Computed values

Compound & Space group & Case & experimental value & Theory & Remark & Result \\
\hline
TlO4Cl & F-43m, cubic & +1.5% biaxial strain in the (110) plane & - & DFT (PBE) & doubtful & harmonic mean of the directional hole effective masses 3.485 m0 \\
ZrTiO4 (zirconium titanate) & I-4m2, tetragonal & - & - & WC & - & harmonic mean of the directional hole effective masses 2.652 m0 \\
BaPbZr2O6 & Cm, monoclinic & - & - & DFT-LDA & doubtful & harmonic mean of the directional hole effective masses 1.589 m0 \\
spinel silicon nitride & - & +2.4% biaxial strain in the (001) plane & - & GFN1-xTB (tight binding) & - & harmonic mean of the directional hole effective masses 0.855 m0; ΔE vs. the undeformed cell 15.78 meV/atom; mean in-plane stress (negative in compression) 11.22 GPa \\
alpha-SnS & Pnma & +1% uniaxial strain along [001], other dimensions held & unstrained SnS (orthorhombic, Pnma): hole mass = 0.95 m_e (density-of-states) & revPBE & - & harmonic mean of the directional hole effective masses 0.317 m0 \\
KLi7O4 & P-43m, cubic & - & - & PBE+D2 & - & harmonic mean of the directional hole effective masses 3.091 m0 \\
Li2BiSbO6 & P4/m, tetragonal & at 9 GPa & - & DFT (PBE) & doubtful: the gap is so narrow that the bands may be inverted & harmonic mean of the directional hole effective masses 1.624 m0 \\
ScTaO4 (scandium tantalate) & P2_1/c, monoclinic & - & - & DFT (PBE) & - & harmonic mean of the directional hole effective masses 1.408 m0 \\
Ge2ZrHfO6 & Amm2, orthorhombic & - & - & SCAN & - & harmonic mean of the directional hole effective masses 0.805 m0 \\
BiAsN2F2 & C2/c, monoclinic & +4.5% shear strain between [001] and [010] & - & PBE+D3(BJ) & doubtful: the k-points may have missed a band edge, or a crossing of bands & harmonic mean of the directional hole effective masses 0.693 m0 \\
GeSi2N4 & Pm, monoclinic & +2% biaxial strain in the (001) plane & - & GFN1-xTB (tight binding) & - & harmonic mean of the directional hole effective masses 2.036 m0; ΔE vs. the undeformed cell 8.736 meV/atom; mean in-plane stress (negative in compression) 5.856 GPa \\
CuBiBr2I2 & P2/m & at 6 GPa & - & PBE+D3(BJ) & doubtful & harmonic mean of the directional hole effective masses 0.738 m0 \\
Cd2SnGeO6 & R3, rhombohedral & - & - & DFT-LDA & doubtful & harmonic mean of the directional hole effective masses 2.505 m0 \\
La2TiO5 & Pnma, orthorhombic & +1% biaxial strain in the (001) plane & - & DFT (PBEsol) & - & harmonic mean of the directional hole effective masses 2.585 m0; ΔE vs. the undeformed cell 1.535 meV/atom; mean in-plane stress (negative in compression) 1.659 GPa \\
Zr2As3PS12 & Pm, monoclinic & - & - & DFT (PBEsol) & - & harmonic mean of the directional hole effective masses 0.874 m0 \\
InGa5N6 & P3m1, trigonal & +3% biaxial strain in the (0001) plane, other dimensions held & - & DFT (r2SCAN) & - & harmonic mean of the directional hole effective masses 0.539 m0; ΔE vs. the undeformed cell 27.54 meV/atom; mean in-plane stress (negative in compression) 11.52 GPa \\
InGaAl4N6 & Cm, monoclinic & +1.6% biaxial strain in the (100) plane & - & DFT-LDA & doubtful & harmonic mean of the directional hole effective masses 0.903 m0 \\
InGaAlP3 & Cm, monoclinic & +1.6% biaxial strain in the (100) plane, other dimensions held & - & rev-vdW-DF2 & - & harmonic mean of the directional hole effective masses 0.221 m0 \\
Rb4TiPtBr12 & P-3m1, trigonal & - & - & DFT (PBEsol) & doubtful & harmonic mean of the directional hole effective masses 1.252 m0 \\
TiO2 & P3221 & +1.5% biaxial strain in the (0001) plane & unstrained TiO2 (anatase, I41/amd): hole mass = 0.8 m_e & DFT (r2SCAN) & doubtful & harmonic mean of the directional hole effective masses 1.604 m0 \\
CaMgAsBr & Pmm2, orthorhombic & - & - & AM05 & doubtful & harmonic mean of the directional hole effective masses 1.842 m0 \\
CuPt-ordered GaAlAs2 & - & +0.75% uniaxial strain along [0001] & - & DFT (PBE) & - & harmonic mean of the directional hole effective masses 0.120 m0; ΔE vs. the undeformed cell 0.498 meV/atom; σ (uniaxial, tension positive) 0.906 GPa \\
Ge5SiN8 & I-4, tetragonal & - & - & rev-vdW-DF2 & doubtful & harmonic mean of the directional hole effective masses 1.463 m0 \\
ZrPtS2Se2 & - & isolated sheet, +4.5% uniaxial strain along a shortest lattice vector & - & DFT (r2SCAN) & - & harmonic mean of the directional hole effective masses 0.600 m0; ΔE vs. the undeformed cell 18.45 meV/atom; uniaxial stress (tension positive) 3.492 N/m \\